DFT results

Formula	Theory	Remark	log10 of the rate per molecule in s⁻¹ at a co-reactant partial pressure of 100 Pa and 200 °C	log10 of the rate per molecule in s⁻¹ at a co-reactant partial pressure of 100 Pa and 300 °C	log10 of the rate per molecule in s⁻¹ at a co-reactant partial pressure of 100 Pa and 400 °C
the gas-phase reaction Sc(MeCp)3 + H2O → Sc(MeCp)2(OH) + MeCpH	transition-state theory on r2SCAN-D4//PBE0-D3(BJ)	not checked against measurements; the reactants first form a complex; the barrier from the reactants' complex may be much higher	6.9	6.1	5.6